CoH6LaSr [F-43m, no. 216]
functional: DFT-PBEsol
K0: 67 GPa

PtNi6Zn2 [C2/m], (100) surface, 7.6 Å film
functional: DFT-PBEsol
net spin moment: 0.31 μB per atom

IrTiZn2 [P2_1/m, no. 11], (100) facet, slab thickness = 9.9 Å
functional: DFT-PBEsol
surface energy: 1.54 J/m²

HLaO [F-43m, no. 216], (110) facet, slab thickness = 7.9 Å
functional: r2SCAN+rVV10
CBM depth below vacuum: 0.97 eV